Computed values

Au5Ag [P-62m, #189] by PBEsol → phonon contribution to the basal-plane electrical resistivity at 300 K 3.249 micro-ohm cm, phonon-induced electrical resistivity in the c direction at 300 K 3.416 micro-ohm cm, e-ph coupling constant 0.199, electron mean free path at 300 K 28.39 nm
Hf2In2N [R-3m] by r²SCAN → phonon contribution to the basal-plane electrical resistivity at 300 K 18.59 micro-ohm cm, phonon-induced electrical resistivity in the c direction at 300 K 33.64 micro-ohm cm, e-ph coupling constant 0.380, electron mean free path at 300 K 8.001 nm
AgTi4SnC2 [P-6m2, #187], at the lattice parameters of MgTi4SnC2 by r²SCAN → phonon contribution to the basal-plane electrical resistivity at 300 K 30.05 micro-ohm cm, phonon-induced electrical resistivity in the c direction at 300 K 205.9 micro-ohm cm, e-ph coupling constant 0.492, electron mean free path at 300 K 5.700 nm
BaAl3Si [I4mm], on the lattice of BaGa3Si by PBEsol → phonon contribution to the basal-plane electrical resistivity at 300 K 13.38 micro-ohm cm, phonon-induced electrical resistivity in the c direction at 300 K 49.02 micro-ohm cm, e-ph coupling constant 0.294, electron mean free path at 300 K 11.67 nm
Pt3Cd2 [P-3m1, #164] by r²SCAN → phonon contribution to the basal-plane electrical resistivity at 300 K 7.553 micro-ohm cm, phonon-induced electrical resistivity in the c direction at 300 K 11.58 micro-ohm cm, e-ph coupling constant 0.300, electron mean free path at 300 K 11.94 nm
YCoAl5 [P4/mmm, #123], at the lattice parameters of ScCoAl5 by r²SCAN → phonon contribution to the basal-plane electrical resistivity at 300 K 6.607 micro-ohm cm, phonon-induced electrical resistivity in the c direction at 300 K 20.73 micro-ohm cm, e-ph coupling constant 0.174, electron mean free path at 300 K 20.97 nm
ZrCuSn [P-6m2, #187], at the lattice parameters of ZrCuGa by PBEsol → phonon contribution to the basal-plane electrical resistivity at 300 K 96.72 micro-ohm cm, phonon-induced electrical resistivity in the c direction at 300 K 94.80 micro-ohm cm, e-ph coupling constant 0.569, electron mean free path at 300 K 4.466 nm
AgCuAl6 [P4/mmm, #123] by r²SCAN → phonon contribution to the basal-plane electrical resistivity at 300 K 6.376 micro-ohm cm, phonon-induced electrical resistivity in the c direction at 300 K 5.653 micro-ohm cm, e-ph coupling constant 0.499, electron mean free path at 300 K 11.55 nm
BaNi3Zn2 [P6/mmm] by r²SCAN → phonon contribution to the basal-plane electrical resistivity at 300 K 37.26 micro-ohm cm, phonon-induced electrical resistivity in the c direction at 300 K 7.091 micro-ohm cm, e-ph coupling constant 0.275, electron mean free path at 300 K 9.052 nm
La3N2S [P-3m1] by r²SCAN → phonon contribution to the basal-plane electrical resistivity at 300 K 26.91 micro-ohm cm, phonon-induced electrical resistivity in the c direction at 300 K 155.9 micro-ohm cm, e-ph coupling constant 0.317, electron mean free path at 300 K 7.689 nm
CuGaAl [P4/nmm] by r²SCAN → phonon contribution to the basal-plane electrical resistivity at 300 K 5.776 micro-ohm cm, phonon-induced electrical resistivity in the c direction at 300 K 6.356 micro-ohm cm, e-ph coupling constant 0.355, electron mean free path at 300 K 16.61 nm
CdSb2 [P-3m1, #164] by r²SCAN → phonon contribution to the basal-plane electrical resistivity at 300 K 26.10 micro-ohm cm, phonon-induced electrical resistivity in the c direction at 300 K 26.96 micro-ohm cm, e-ph coupling constant 0.838, electron mean free path at 300 K 5.759 nm
Cu3Al [I4/mmm] by r²SCAN → phonon contribution to the basal-plane electrical resistivity at 300 K 4.298 micro-ohm cm, phonon-induced electrical resistivity in the c direction at 300 K 4.796 micro-ohm cm, e-ph coupling constant 0.297, electron mean free path at 300 K 17.46 nm
MoCu2 [I4/mmm] by r²SCAN (remark: doubtful) → phonon contribution to the basal-plane electrical resistivity at 300 K 9.143 micro-ohm cm, phonon-induced electrical resistivity in the c direction at 300 K 21.61 micro-ohm cm, e-ph coupling constant 0.494, electron mean free path at 300 K 6.881 nm
ordered Al0.5In0.5Zr2C [P-6m2, #187] by r²SCAN → phonon contribution to the basal-plane electrical resistivity at 300 K 13.85 micro-ohm cm, phonon-induced electrical resistivity in the c direction at 300 K 84.05 micro-ohm cm, e-ph coupling constant 0.234, electron mean free path at 300 K 10.90 nm
CaNiSn3 [I4mm, #107] by r²SCAN → phonon contribution to the basal-plane electrical resistivity at 300 K 22.99 micro-ohm cm, phonon-induced electrical resistivity in the c direction at 300 K 27.15 micro-ohm cm, e-ph coupling constant 0.366, electron mean free path at 300 K 9.154 nm
TiGe [P63/mmc, #194] by r²SCAN → phonon contribution to the basal-plane electrical resistivity at 300 K 23.39 micro-ohm cm, phonon-induced electrical resistivity in the c direction at 300 K 17.82 micro-ohm cm, e-ph coupling constant 0.096, electron mean free path at 300 K 18.66 nm; vs measured: TiGe (Pnma): resistivity = 152.2 μΩ cm (298 K)
AuB3 [P-6m2, #187], at the lattice parameters of IrB3 by PBEsol → phonon contribution to the basal-plane electrical resistivity at 300 K 9.885 micro-ohm cm, phonon-induced electrical resistivity in the c direction at 300 K 6.656 micro-ohm cm, e-ph coupling constant 0.158, electron mean free path at 300 K 33.06 nm
BaAu2Ni [R-3m, #166] by r²SCAN → phonon contribution to the basal-plane electrical resistivity at 300 K 12.40 micro-ohm cm, phonon-induced electrical resistivity in the c direction at 300 K 89.19 micro-ohm cm, e-ph coupling constant 0.265, electron mean free path at 300 K 8.753 nm
Ti4WRu3 [I4/mmm, #139] by r²SCAN → phonon contribution to the basal-plane electrical resistivity at 300 K 18.16 micro-ohm cm, phonon-induced electrical resistivity in the c direction at 300 K 29.08 micro-ohm cm, e-ph coupling constant 0.554, electron mean free path at 300 K 6.195 nm
V3InC2 [P63/mmc, #194] by r²SCAN → phonon contribution to the basal-plane electrical resistivity at 300 K 22.74 micro-ohm cm, phonon-induced electrical resistivity in the c direction at 300 K 84.45 micro-ohm cm, e-ph coupling constant 0.345, electron mean free path at 300 K 4.774 nm
Ca2MgGa3 [R-3m, #166], at the lattice parameters of Ca2MgAl3 by PBEsol → phonon contribution to the basal-plane electrical resistivity at 300 K 14.94 micro-ohm cm, phonon-induced electrical resistivity in the c direction at 300 K 26.23 micro-ohm cm, e-ph coupling constant 0.576, electron mean free path at 300 K 6.429 nm
LaRh2Pd4 [I4/mmm, #139] by r²SCAN → phonon contribution to the basal-plane electrical resistivity at 300 K 19.17 micro-ohm cm, phonon-induced electrical resistivity in the c direction at 300 K 12.96 micro-ohm cm, e-ph coupling constant 0.376, electron mean free path at 300 K 5.950 nm
Ti2W3C2N3 [P-6m2, #187] by r²SCAN → phonon contribution to the basal-plane electrical resistivity at 300 K 62.72 micro-ohm cm, e-ph coupling constant 0.794, electron mean free path at 300 K 2.409 nm
BaSrPtZn [R3m, #160] by r²SCAN → phonon contribution to the basal-plane electrical resistivity at 300 K 36.64 micro-ohm cm, phonon-induced electrical resistivity in the c direction at 300 K 39.13 micro-ohm cm, e-ph coupling constant 0.217, electron mean free path at 300 K 9.290 nm
TaAu3 [P-6m2, #187] by r²SCAN → phonon contribution to the basal-plane electrical resistivity at 300 K 13.35 micro-ohm cm, phonon-induced electrical resistivity in the c direction at 300 K 25.16 micro-ohm cm, e-ph coupling constant 0.462, electron mean free path at 300 K 8.035 nm
Ir3InAl2 [P4/mmm, #123], at the lattice parameters of Ni3InAl2 by r²SCAN → phonon contribution to the basal-plane electrical resistivity at 300 K 3.921 micro-ohm cm, phonon-induced electrical resistivity in the c direction at 300 K 5.666 micro-ohm cm, e-ph coupling constant 0.280, electron mean free path at 300 K 79.27 nm
CaPdRhP2 [I-4m2, #119], at the lattice parameters of CaPdNiP2 by PBEsol → phonon contribution to the basal-plane electrical resistivity at 300 K 40.37 micro-ohm cm, phonon-induced electrical resistivity in the c direction at 300 K 11.87 micro-ohm cm, e-ph coupling constant 0.323, electron mean free path at 300 K 9.823 nm
Pd5SnSi [P4/mmm] by PBEsol → phonon contribution to the basal-plane electrical resistivity at 300 K 14.04 micro-ohm cm, phonon-induced electrical resistivity in the c direction at 300 K 10.18 micro-ohm cm, e-ph coupling constant 0.117, electron mean free path at 300 K 26.12 nm
HfNbN2 [P-3m1, #164], (2,2) superlattice by PBEsol → phonon contribution to the basal-plane electrical resistivity at 300 K 61.48 micro-ohm cm, phonon-induced electrical resistivity in the c direction at 300 K 39.30 micro-ohm cm, e-ph coupling constant 0.524, electron mean free path at 300 K 4.463 nm
VTiRh6 [P4/mmm, #123] by r²SCAN → phonon contribution to the basal-plane electrical resistivity at 300 K 10.25 micro-ohm cm, phonon-induced electrical resistivity in the c direction at 300 K 10.55 micro-ohm cm, e-ph coupling constant 0.306, electron mean free path at 300 K 9.494 nm
Ti2AuZn [I4/mmm, #139], at the lattice parameters of Ti2PdZn by r²SCAN → phonon contribution to the basal-plane electrical resistivity at 300 K 20.97 micro-ohm cm, phonon-induced electrical resistivity in the c direction at 300 K 30.22 micro-ohm cm, e-ph coupling constant 0.728, electron mean free path at 300 K 3.686 nm